First-principles data

When ZrTiS₆ (No. 6) (shear strain of +5.4% between the [010] and [001] directions) is calculated with r2SCAN+D3(BJ), the energy difference ΔE with respect to the unstrained lattice is 3.657 meV/atom and the shear stress τ is 1.062 GPa.
When MgCdInBi (Pmmm) (-0.8% uniaxial strain along [001]) is calculated with MACE-MPA-0 (machine-learned potential) (remark: doubtful: it relaxed to a cell whose proportions differ from the given one's by over 8%), the energy difference ΔE with respect to the unstrained lattice is 0.104 meV/atom and the uniaxial stress σ (positive in tension) is -0.153 GPa.
When kesterite copper zinc germanium sulfide (under biaxial strain of -3% in the (110) plane) is calculated with DFT (r2SCAN), the energy difference ΔE with respect to the unstrained lattice is 16.85 meV/atom and the average in-plane stress (tensile positive) is -4.932 GPa.
We ran PET-OMAD-S (machine-learned potential) on Sc2SiGe (Amm2) (+1.12% shear strain between [010] and [001]) and found that its energy difference ΔE with respect to the unstrained lattice is 0.379 meV/atom and its shear stress τ is 0.601 GPa.
We ran PET-OMat-S (machine-learned potential) on PdNi₂Al (No. 123) (uniaxial strain ∥ [001]: -1.5%) and found that its energy difference ΔE with respect to the unstrained lattice is 1.087 meV/atom and its uniaxial stress σ (positive in tension) is -1.837 GPa.
When AlB₃N₄ (No. 115) (under biaxial strain of +1.2% in the (001) plane) is calculated with CHGNet 0.3.0 (machine-learned potential), the energy difference ΔE with respect to the unstrained lattice is 2.528 meV/atom and the average in-plane stress (tensile positive) is 4.819 GPa.
When InGaSSe (No. 156) (under biaxial strain of -1.5% in the (0001) plane) is calculated with DFT (LDA), the energy difference ΔE with respect to the unstrained lattice is 3.579 meV/atom and the average in-plane stress (tensile positive) is -1.589 GPa.
When InBSb₂ (No. 115) (uniaxially strained by +2% along [100], zero transverse strain) is calculated with PET-OMat-S (machine-learned potential), the energy difference ΔE with respect to the unstrained lattice is 2.602 meV/atom and the uniaxial stress σ (positive in tension) is 1.613 GPa.
We ran DFT (r2SCAN) on Ra2ZrSnO6 (Fm-3m) (+1% biaxial strain in the (001) plane) and found that its energy difference ΔE with respect to the unstrained lattice is 2.828 meV/atom and its average in-plane stress (tensile positive) is 2.960 GPa.
We ran DFT (r2SCAN) on Mg3ZnO4 (P3m1) (+0.75% biaxial strain in the (0001) plane) and found that its energy difference ΔE with respect to the unstrained lattice is 0.904 meV/atom and its average in-plane stress (tensile positive) is 1.837 GPa.
When Hg₅Se₄Te (No. 160) (uniaxial strain ∥ [0001]: -2.4%) is calculated with DFT (PBEsol), the energy difference ΔE with respect to the unstrained lattice is 3.075 meV/atom and the uniaxial stress σ (positive in tension) is -1.373 GPa.
When 1T-titanium disulfide (No. 164) (shear strain of +2.25% between the [11-20] and [1-100] directions) is calculated with SCAN+rVV10, the energy difference ΔE with respect to the unstrained lattice is 2.164 meV/atom and the shear stress τ is 1.571 GPa.
When CsKPdGe₂ (No. 187) ((10-10)-plane biaxial strain: +2%, cell clamped out of plane) is calculated with B3LYP, the energy difference ΔE with respect to the unstrained lattice is 7.303 meV/atom and the average in-plane stress (tensile positive) is 1.210 GPa.
When Na2PbI4 (Cmmm) (-2.4% biaxial strain in the (001) plane) is calculated with DFT (r2SCAN), the energy difference ΔE with respect to the unstrained lattice is 3.447 meV/atom and the average in-plane stress (tensile positive) is -0.613 GPa.
When CdZn3Se2Te2 (Cm) (+1.2% biaxial strain in the (001) plane) is calculated with DFT (PBEsol), the energy difference ΔE with respect to the unstrained lattice is 1.779 meV/atom and the average in-plane stress (tensile positive) is 0.888 GPa.
When indium nitride (uniaxial strain ∥ [11-20]: -1.6%) is calculated with AM05, the energy difference ΔE with respect to the unstrained lattice is 1.881 meV/atom and the uniaxial stress σ (positive in tension) is -2.424 GPa.
We ran DFT (LDA) on GaAlP2 (P-4m2) (-1.6% biaxial strain in the (110) plane) and found that its energy difference ΔE with respect to the unstrained lattice is 4.518 meV/atom and its average in-plane stress (tensile positive) is -2.306 GPa.
We ran GFN1-xTB (tight binding) on rock-salt gallium nitride (under biaxial strain of -2% in the (111) plane) and found that its energy difference ΔE with respect to the unstrained lattice is 6.475 meV/atom and its average in-plane stress (tensile positive) is -4.887 GPa.
When alpha-silver gallium oxide (No. 166) (uniaxial strain ∥ [1-100]: +3%) is calculated with PET-OMAD-S+D3(BJ) (machine-learned potential), the energy difference ΔE with respect to the unstrained lattice is 6.343 meV/atom and the uniaxial stress σ (positive in tension) is 5.745 GPa.
When Cd₃ZnS₃Te (No. 156) (under biaxial strain of -3% in the (0001) plane) is calculated with DFT (PBEsol), the energy difference ΔE with respect to the unstrained lattice is 13.23 meV/atom and the average in-plane stress (tensile positive) is -2.865 GPa.
We ran DFT (r2SCAN) on Li₂BaTiO₄ (No. 121) (uniaxial strain ∥ [001]: +0.75%) and found that its energy difference ΔE with respect to the unstrained lattice is 0.221 meV/atom and its uniaxial stress σ (positive in tension) is 0.700 GPa.
We ran Stillinger-Weber (force field) on Zn₄S₂SeTe (No. 6) (uniaxial strain ∥ [100]: -0.8%) and found that its energy difference ΔE with respect to the unstrained lattice is 0.489 meV/atom and its uniaxial stress σ (positive in tension) is -0.813 GPa.
When wurtzite zinc telluride (shear strain of +3.6% between the [11-20] and [0001] directions) is calculated with MS2, the energy difference ΔE with respect to the unstrained lattice is 2.140 meV/atom and the shear stress τ is 0.803 GPa.
We ran hybrid DFT (HSE06) on zinc-blende GaSb (F-43m) (+6.75% shear strain between [110] and [001]) and found that its energy difference ΔE with respect to the unstrained lattice is 19.18 meV/atom and its shear stress τ is 3.195 GPa.
We ran PET-MAD-S 1.6 (machine-learned potential) on Al2SiS (I-42d) (-2% uniaxial strain along [100]) and found that its energy difference ΔE with respect to the unstrained lattice is 1.518 meV/atom and its uniaxial stress σ (positive in tension) is -1.071 GPa.
When AgCuIn2Te4 (I-42m) (-2% biaxial strain in the (001) plane) is calculated with DFT (r2SCAN), the energy difference ΔE with respect to the unstrained lattice is 4.208 meV/atom and the average in-plane stress (tensile positive) is -1.070 GPa.
When SrSnV₂O₈ (No. 164) (under biaxial strain of -1.5% in the (11-20) plane) is calculated with DFT (PBEsol), the energy difference ΔE with respect to the unstrained lattice is 2.550 meV/atom and the average in-plane stress (tensile positive) is -1.790 GPa.
When Mg₆TiO₈ (No. 225) (uniaxially strained by +1.5% along [001], zero transverse strain) is calculated with rigid-ion Morse (force field), the energy difference ΔE with respect to the unstrained lattice is 1.565 meV/atom and the uniaxial stress σ (positive in tension) is 3.141 GPa.
When wolframite nickel tungstate (under biaxial strain of -1.5% in the (100) plane) is calculated with SevenNet-l3i5 (machine-learned potential) (remark: not the ground state), the energy difference ΔE with respect to the unstrained lattice is 3.532 meV/atom and the average in-plane stress (tensile positive) is -3.370 GPa.
We ran DFT (r2SCAN) on CsRbAu₂Te₂Se₄ (No. 5) (uniaxial strain ∥ [100]: +0.5%) and found that its energy difference ΔE with respect to the unstrained lattice is 0.066 meV/atom and its uniaxial stress σ (positive in tension) is 0.126 GPa.
When CsRbNaAlH₆ (No. 216) (under biaxial strain of +0.5% in the (001) plane) is calculated with DFT (r2SCAN), the energy difference ΔE with respect to the unstrained lattice is 0.104 meV/atom and the average in-plane stress (tensile positive) is 0.220 GPa.
When Al₃AsSb₂ (No. 119) (uniaxial strain ∥ [001]: -1.5%) is calculated with PBEsol+D3(BJ), the energy difference ΔE with respect to the unstrained lattice is 1.012 meV/atom and the uniaxial stress σ (positive in tension) is -0.808 GPa.